First-principles data

Compound  Case  Functional  Remark  Permeation activation energy (per atom, referenced to gas-phase triplet S<sub>2</sub>) [eV]  Activation energy for diffusion [eV]
additional S atom in a-Ru<sub>50</sub>Ta<sub>50</sub>  in one cell, at the highest saddle of the easiest endless path, with nearby atoms Ru 2.30, Ta 2.32, Ta 2.34, Ta 2.41, Ru 2.64, Ta 2.66, Ta 2.89 Å away, without zero-point energy  r2SCAN meta-GGA  not checked against measurements; for H in metallic glasses such barriers are mostly above the measured ones; a learned potential made the glass  0.49  2.15